DFT results

transition state of the gas-phase oxidative addition Rh(hfac)(CO)2 + H2O → RhH(hfac)(OH)(CO)2, singlet path; hfac: hexafluoroacetylacetonate by ωB97X-D3(BJ) → length of the breaking O–H bond 1.49 Å, O-H Mayer bond order (breaking bond) 0.31, length of the developing rhodium–oxygen bond 2.02 Å, Mayer's bond order for the nascent rhodium-oxygen bond 0.65, length of the developing rhodium–hydrogen bond 1.57 Å, Mayer's bond order for the nascent rhodium-hydrogen bond 0.67
the gas-phase oxidative addition Ru(CH2CHCH2)2 + CH3OH → RuH(CH2CHCH2)2(CH3O) by ωB97X-D3(BJ) → O···H distance for the cleaved bond in the product 2.64 Å, Mayer bond order (MBO) of the cleaved O–H bond in the product 0.04, d(Ru–O) of the new bond in the product 1.95 Å, product Mayer bond order for the newly created Ru–O bond 0.73, d(Ru–H) of the new bond in the product 1.53 Å, product Mayer bond order for the newly created Ru–H bond 0.93
gas-phase CH₃OH activation by CoCl₂ through oxidative addition to yield CoH(CH₃O)Cl₂ by ωB97X-D3(BJ) (remark: a species has a lower, rearranged form; a species is a high-lying doublet, not what would really form) → O···H distance for the cleaved bond in the product 2.35 Å, Mayer bond order (MBO) of the cleaved O–H bond in the product 0.03, d(Co–O) of the new bond in the product 1.69 Å, product Mayer bond order for the newly created Co–O bond 1.09, d(Co–H) of the new bond in the product 1.40 Å, product Mayer bond order for the newly created Co–H bond 0.83
the transition state of the gas-phase oxidative addition Pt(CH2CHCH2)2 + H2O → PtH(CH2CHCH2)2(OH), singlet path by ωB97X-D3(BJ) → length of the breaking O–H bond 1.57 Å, O-H Mayer bond order (breaking bond) 0.24, length of the developing platinum–oxygen bond 2.07 Å, Mayer's bond order for the nascent platinum-oxygen bond 0.64, length of the developing platinum–hydrogen bond 1.56 Å, Mayer's bond order for the nascent platinum-hydrogen bond 0.74